First-principles data

1. HfO2 [Pca21], N on O's site next to Si on Hf's site, in its lowest form at each charge: r2SCAN meta-GGA (remark: not checked against measurements) lowest eigenvalue of the elastic dipole tensor in charge state +3, with the Fermi level at the VBM (positive for lattice expansion) -8.5 eV, intermediate principal double-force moment of the defect (elastic dipole, positive = expansive), charge +3, Fermi level at the top of the valence band -0.3 eV, elastic dipole tensor, max. principal value (q = +3, EF at VBM, > 0 for expansion) 2.0 eV
2. theta-Al2O3 [C2/m], vacancy of Al next to a vacancy of O, in its lowest form at each charge: HSE06 hybrid DFT (remark: the supercell may bias an open shell's anisotropy; not checked against measurements) minimum principal component of the elastic dipole tensor for q = 0 (positive = expansive) -9.4 eV, median of the three elastic dipole tensor eigenvalues for the defect with charge 0 (positive when the crystal tends to expand) -6.1 eV, highest principal component of the elastic dipole tensor, P_max (charge state 0, positive for expansion of the host) 4.3 eV
3. diamond cubic Si [Fd-3m], N on Si's site next to Zn on Si's site, in its lowest form at each charge: HSE06 hybrid DFT lowest eigenvalue of the elastic dipole tensor in charge state -1, with the Fermi level at the VBM (positive for lattice expansion) -14.0 eV, intermediate principal double-force moment of the defect (elastic dipole, positive = expansive), charge -1, Fermi level at the top of the valence band -14.0 eV, elastic dipole tensor, max. principal value (q = -1, EF at VBM, > 0 for expansion) -8.0 eV
4. wurtzite AlN [P63mc], In on Al's site, in its lowest form at each charge: HSE06 hybrid DFT (remark: not checked against measurements) minimum principal component of the elastic dipole tensor for q = 0 (positive = expansive) 11.5 eV, median of the three elastic dipole tensor eigenvalues for the defect with charge 0 (positive when the crystal tends to expand) 11.5 eV, highest principal component of the elastic dipole tensor, P_max (charge state 0, positive for expansion of the host) 11.8 eV